1. Na2Sc2PaSe6 (No. 12): HSE06 calculated bandgap energy 1.72 eV
2. MgMn6P4 (P-6m2): r²SCAN shear modulus μ 87.2 GPa, Young's modulus 210 GPa, ν 0.20, ρ 5.62 g/cm3, bulk modulus under hydrostatic loading 116 GPa, universal elastic anisotropy index 0.09
3. Hf3Ru4Al (No. 166): r²SCAN (remark: metallic, and in good metals electrons carry most of the heat) bulk modulus divided by modulus of rigidity 2.06, longitudinal wave velocity 5.28 km s⁻¹, transverse speed of sound 2.87 km s⁻¹, mean sound speed 3.20 km s⁻¹, TD 378 K, κL,min 0.97 W m-1 K-1
4. YCu5In7 (No. 44): r²SCAN hyperbolic window width 0.00 eV, mean interband ε″ (800–2500 nm) 43
5. YbIn2P2 (No. 166): r²SCAN number of electrons in occupied 3p states per P atom 3.8, DOS-weighted average of E − EF over occupied P 3p states -3.93 eV
6. Ca2ScMgO (P4/mmm): r²SCAN mean Bader charge on calcium atoms 1.23 e, mean Bader charge on scandium atoms 0.51 e, mean Bader charge on magnesium atoms -1.41 e, mean Bader charge on oxygen atoms -1.56 e
7. BaCe2PdS5 (No. 140): r²SCAN formation energy from the elements -1.92 eV/atom
8. KNa2LiBr4 (Cmcm): r2SCAN+rVV10 number of electrons in occupied 3p states per K atom 6.0, VBM-referenced center of mass of the occupied K 3p partial DOS -11.91 eV, number of electrons in occupied 4p states per Br atom 5.8, VBM-referenced center of mass of the occupied Br 4p partial DOS -1.01 eV
9. LaAgAs2 (No. 57): r²SCAN formation energy from the elements -0.96 eV/atom
10. Rb2AuSbBr6 (No. 1): r2SCAN+rVV10 E_above_hull 62 meV atom⁻¹, cohesive energy of the solid 2.80 eV/atom, ρ 4.58 g/cm3, ΔEf with SOC -1.067 eV/atom
11. SrAu2Sb (No. 63): r²SCAN electric field gradient Vzz at Sr -3.50 ×10²¹ V/m², Sr quadrupolar asymmetry parameter ηQ 0.15, abs(CQ) for Sr 25.8 MHz, highest-frequency Sr NQR line 4.29 MHz, electric field gradient Vzz at Sb 10.1 ×10²¹ V/m², Sb quadrupolar asymmetry parameter ηQ 0.95
12. Ra2CaReO6 (Fm-3m): r²SCAN total magnon bandwidth W_mag 234 meV
13. Sr2Ru3B5 (No. 5): r²SCAN formation energy from the elements -0.41 eV/atom
14. K3UI2Br6 (C2/m): r2SCAN+U effective valence band density of states (300 K) 6.9e+20 per cm³, splitting between the top valence band and the next same-spin band 0.00 eV, depth of the opposite-spin valence-band top below the VBM 0.01 eV
15. Sc5ZrRu4 (No. 123): r²SCAN mean atoms-in-molecules (AIM) basin volume for Sc 10.8 Å3, mean atoms-in-molecules (AIM) basin volume for Zr 30.1 Å3, mean atoms-in-molecules (AIM) basin volume for Ru 23.8 Å3
16. TlPtF6 (No. 148): r2SCAN shifted to the HSE06 gap calculated absorption edge offset above Eg 0.12 eV, optical absorption edge at 10 μm⁻¹ (direct transitions only) 2.86 eV, absorption coefficient at 589 nm from direct transitions 0.00 per μm, photovoltaic efficiency limit of a 0.5 μm film from direct optical transitions 8.6 %
17. C18H10FeN4 (No. 2): r²SCAN electronic band gap at the r2SCAN level without SOC 0.93 eV
18. Y2Ni4CuSb3 (No. 115): r²SCAN V/N 17.9 A^3/atom
19. AgCrZrS4 (No. 10): r²SCAN effective mass of holes at an angle of 9° to [101] 0.25 mₑ, effective mass of holes at an angle of 7° to [10−1] 0.77 mₑ, b-axis hole effective mass 1.7 mₑ
20. cubic double perovskite Sr2AlTaO6: r²SCAN shear modulus μ 119 GPa, Young's modulus 295 GPa, ν 0.24, ρ 6.74 g/cm3, bulk modulus under hydrostatic loading 188 GPa, universal elastic anisotropy index 0.08
21. YCu5Zn7 (No. 44): r²SCAN calculated bandgap energy 0.00 eV
22. Cs2RbMnF6 (No. 87): r2SCAN+U shifted to the HSE06 gap real part of the refractive index at 589 nm with the electric field perpendicular to c 1.53, n (E ∥ c, λ = 589 nm) 1.49
23. V3Te4Se2 (C2/m): r2SCAN+rVV10 V/N 24.4 A^3/atom
24. Ni3Sb2Te2 (No. 12): r²SCAN (remark: metallic, and in good metals electrons carry most of the heat) bulk modulus divided by modulus of rigidity 2.07, longitudinal wave velocity 4.27 km s⁻¹, transverse speed of sound 2.32 km s⁻¹, mean sound speed 2.58 km s⁻¹, TD 285 K, κL,min 0.68 W m-1 K-1
25. MnFeSe4 (No. 10): r2SCAN+rVV10 electronic density of states at the Fermi level N(EF) 0.31 per eV per atom
26. Pd15AuIn4 (No. 123): r²SCAN mean atoms-in-molecules (AIM) basin volume for Pd 16.1 Å3, mean atoms-in-molecules (AIM) basin volume for Au 17.4 Å3, mean atoms-in-molecules (AIM) basin volume for In 14.5 Å3
27. Y2Te3 (No. 12): r2SCAN+rVV10 calculated bandgap energy 0.83 eV
28. MgVGe (No. 129): r²SCAN V/N 17.0 A^3/atom
29. CsRb2K2ReO6 (No. 12): r2SCAN shifted to the HSE06 gap refractive index n (λ → ∞) 1.94, ε∞ 3.77, refractive index at 589 nm 2.02, birefringence Δn at long wavelengths 0.050, birefringence at 589 nm 0.068, Vd 16
30. BaLuHO2 (No. 154): HSE06 calculated smallest direct band-gap energy Eg,dir 5.40 eV, calculated band-gap energy (incl. SOC) 5.16 eV
31. SrCaCdAsP (No. 36): r2SCAN+rVV10 number of electrons in occupied 3p states per P atom 4.9, VBM-referenced center of mass of the occupied P 3p partial DOS -1.92 eV
32. BaCuMg2S4 (Cmcm): r²SCAN shortest Cu–S distance 2.25 angstrom, shortest Mg–S distance 2.60 angstrom, shortest Ba–S distance 3.10 angstrom